DFT results

Calculations on H2O adsorbed on Ir(100) with rev-vdW-DF2 yield a change in zero-point energy upon adsorption of 0.08 eV, a Bader charge on the adsorbate (net) of 0.10 e, an adsorption-induced work function change at a coverage of one adsorbate per 1.19 nm² of -0.52 eV and a highest unscaled harmonic adsorbate frequency ω_max of 3618 cm-1.
With rev-vdW-DF2, we obtain for SiCl₃N(CH₃)₂ adsorbed on the (010) surface of NiSi with mixed Ni/Si termination (lattice parameters b < a < c) a change in zero-point energy upon adsorption of 0.01 eV, a Bader charge on the adsorbate (net) of -0.02 e, an adsorption-induced work function change at a coverage of one adsorbate per 1.16 nm² of -0.45 eV and a highest unscaled harmonic adsorbate frequency ω_max of 3021 cm-1.
Calculations on CO* on Rh(100) with rev-vdW-DF2 yield a change in zero-point energy upon adsorption of 0.06 eV, a Bader charge on the adsorbate (net) of -0.25 e, an adsorption-induced work function change at a coverage of one adsorbate per 1.16 nm² of 0.26 eV and a highest unscaled harmonic adsorbate frequency ω_max of 1829 cm-1.
Calculations on Al(N(CH₃)₂)2F on Al/Ru-terminated RuAl(110) with rev-vdW-DF2 yield a change in zero-point energy upon adsorption of 0.04 eV, a Bader charge on the adsorbate (net) of 0.05 e, an adsorption-induced work function change at a coverage of one adsorbate per 1.01 nm² of -0.65 eV and a highest unscaled harmonic adsorbate frequency ω_max of 3017 cm-1.
Calculations on CH₃CH(CH₃)NH₂ on θ-CuAl₂(101), Al/Cu termination with rev-vdW-DF2 yield a change in zero-point energy upon adsorption of 0.06 eV, a Bader charge on the adsorbate (net) of -0.10 e, an adsorption-induced work function change at a coverage of one adsorbate per 1.41 nm² of -0.81 eV and a highest unscaled harmonic adsorbate frequency ω_max of 3318 cm-1.